Simulation summary

At the DFT (PBE) level, Ti substituting for Sc in ScTaB4 (space group Pmmm) (1 in 4) shows a ΔE_sub of -0.03 eV.
According to PET-OMat-S (machine-learned potential), a substitutional indium impurity at the silicon site in manganese silicon nitride (space group Pna2_1) (1/8 substitution) has a ΔE_sub of 3.43 eV.